First-principles data

1. CdZn2Se3 [Cc], Ag on Zn's site: the study of a defect (r2SCAN+rVV10, along one configuration coordinate) width of the defect's emission band at half its height, at 300 K 0.23 eV, defect's Huang-Rhys factor 7.8